First-principles data

- Ti2ZrCoRh2 (I4mm): MACE-MPA-0 (machine-learned potential) transverse acoustic velocity v_T in polycrystalline form 2.114 km/s, Debye temperature derived from elastic moduli 285.9 K
- ZrS2Br2, antimony-for-sulfur substitution (Sb(S)) (site 1 of 2) in a sheet, 8.33% Sb doping: WC (remark: doubtful) electron affinity 5.07 eV
- Ca2Mg3Ga (R-3m), zinc-for-gallium substitution (Zn(Ga)), 1 in every 4 substituted: OFR2 D(E) averaged from about 0.4 eV below to about 0.4 eV above E_F 0.596 states/eV per atom
- GeSi2 (Pmna), (001) facet, slab thickness 5.5 Å, H-passivated: r2SCAN valence band maximum below the vacuum level 5.28 eV
- SrAg7Zn5 (C2), neutral Ag interstitial, 26-atom cell: SOGGA D(E) averaged from about 0.4 eV below to about 0.4 eV above E_F 0.318 states/eV per atom
- AlB2-type manganese diboride, zinc-for-manganese substitution (Zn(Mn)), 1 in every 8 substituted: LDA (remark: doubtful: it includes the strain energy of another functional's geometry) substitution energy E_sub 3.42 eV
- Mg5Rh4In (P4/mmm), (110) facet, 4.4 Å slab: PBEsol electron work function 3.77 eV
- ordered Cd0.6Hg0.4Te (Cm), antimony-for-tellurium substitution (Sb(Te)) (site 2 of 5), 1 in every 15 substituted: PET-OMat-S (machine-learned potential) substitution energy E_sub 1.17 eV
- Mg2Pd (I4/mcm), (101) facet, 10.5 Å slab: HSE06 D(E) averaged from about 0.2 eV below to about 0.2 eV above E_F 0.352 states/eV per atom
- TaNb2MoC2 (P3m1), zirconium-for-tantalum substitution (Zr(Ta)), 1 in every 4 substituted: r2SCAN D(E) averaged from about 0.4 eV below to about 0.4 eV above E_F 0.374 states/eV per atom
- D022 tantalum trialuminide (I4/mmm), niobium-for-aluminum substitution (Nb(Al)) (site 1 of 2), 1 in every 27 substituted: r2SCAN substitution energy E_sub 1.05 eV
- Y4Al2O9 (P21/c), neutral Y vacancy (site 4 of 4), 60-atom cell: CAM-B3LYP calculated energy gap between occupied and unoccupied states 4.950 eV, total spin moment m_s of the cell 3 μ_B, largest single-site spin moment (m_max) 0.872 μ_B
- InGaSSe2 (R3m): HSE06+D3(BJ) calculated E_g^dir 1.453 eV
- GaSiO3 (P-31m), (11-20) surface, 9.4 Å film: HSE06 electron affinity 3.43 eV
- Sc2ZnGa (P4/mmm), lead-for-gallium substitution (Pb(Ga)), 1 in every 8 substituted: r2SCAN+SOC substitution energy E_sub 0.69 eV
- LaAgZn2 (Fm-3m), (110) facet, 9.7 Å slab: HISS electron work function 3.50 eV